DFT results

Q: What does r2SCAN give for an In atom (bonded to 5 O; 3.72 Å from the defect) at an O vacancy (charge 0; the missing O was bonded to 1 In and 2 Ga; nearest metals Ga at 1.5 Å, Ga at 1.7 Å, In at 2.4 Å, In at 3.2 Å and Ga at 3.6 Å) in a-InGaZnO4 model prepared by cooling at 3 K/ps (remark: not checked against measurements; a learned potential made the glass; with the core hole its sign may differ)?
A: The initial-state In 1s binding-energy shift (relative to its element's mean in the defect-free film) is -0.07 eV and the initial-state In 1s binding-energy shift (relative to the same atom without the defect) is 0.02 eV.

Task: estimate the r2SCAN result for an In atom (neighbours O at 2.07, 2.11, 2.11, 2.19 and 2.25 Å; nearest metal In at 3.16 Å; 2.31 Å from the defect) at an O vacancy (charge +2; the missing O was bonded to 3 In; nearest metals In at 2.2 Å, In at 2.3 Å, In at 2.3 Å, In at 3.6 Å and In at 3.6 Å) in amorphous In-Ga oxide (In:Ga = 3:1) (remark: not checked against measurements; a learned potential made the glass; without the cell's charged background, about 0.2 eV higher per unit of positive charge; with the core hole its sign may differ).
Answer: initial-state In 1s binding-energy shift (relative to its element's mean in the defect-free film) 0.32 eV and initial-state In 1s binding-energy shift (relative to the same atom without the defect) 0.81 eV